At the DFT (LDA) level, the Cu2 Sn3 (0001) surface (space group R3̄c, No. 167) (5.2 Å thin film) shows a D(E) averaged from about 0.2 eV below to about 0.2 eV above E_F of 0.452 states/eV per atom.
At the BEEF-vdW level, the Cl3 K1 Mn1 (1 0 0) surface (space group P4/mbm, No. 127) (6.9 Å thin film) (remark: not the ground state) shows an electron affinity (EA) of 3.78 eV.
At the DFT-PBEsol level, the Ca1 Rh1 Si1 (1 0 0) surface (space group P4/nmm, No. 129) (10.2 Å thin film) shows a mean nearest-neighbor separation of 2.534 Å, a distance between the top and bottom atomic planes of the slab of 8.836 Å and a min. internuclear distance of 2.318 Å.
At the r²SCAN+rVV10 level, a Br_F center (site 1 of 3) in F5 Mn1 Sr1 (space group C2/c, No. 15) (substituted fraction x = 1/20) (remark: not the ground state; doubtful: it includes the strain energy of another functional's geometry) shows a substitution energy E_sub of 2.81 eV.
According to DFT-PBEsol, the Ru3 Ta1 (0001) surface (space group P6₃/mmc, No. 194) (6.5 Å thin film) has a work function of 4.73 eV.
According to hybrid DFT (HSE06), the Co1 Fe1 Ni1 Pd1 (1 1 0) surface (space group P4mm, No. 99) (7.2 Å thin film) has a magnetization M of 1.62 Bohr magnetons per atom.
At the HSEsol level, Br6 Rb1 W1 (space group R3̄m, No. 166) (remark: doubtful: a missing or small moment may come from starting with too little spin, or none) shows a theoretical band gap E_g of 0.00 eV.
According to MS-PBEl, Ba1 Ir1 O5 (space group P1̄, No. 2) has a theoretical band gap E_g of 0.00 eV.